{"compound": "low-cristobalite SiO2(101) carrying 4.9 single (Q³) SiOH groups per 100 Å²", "system": "reaction Ga-O-H* + SiH3(NiPr2) → Ga-O-SiH3* + HNiPr2 (next cycle's ligand exchange; following O-H* + GaMe3 → O-GaMe2* + CH4 and then O-GaMe2* + H2O → O-GaMe(OH)* + CH4 and then O-GaMe(OH)* + H2O → O-Ga(OH)2* + CH4; the grafted Ga is bonded to one O and one OH of the surface), in-plane supercell area of 1.63 nm²", "method": "RPBE//r²SCAN+rVV10", "remark": "not checked against measurements; the reference surface relaxed to a lower form; the starting fragment isn't quite the equation's", "ΔE_ads of the pre-reaction complex (negative when bound) [eV]": 0.16, "energy of the separated products relative to the separated reactants [eV]": -0.63, "reaction energy from isolated reactants to adsorbed products (before desorption) [eV]": -0.26, "energy change on desorption of the product molecule (adsorbed → gas) [eV]": -0.37}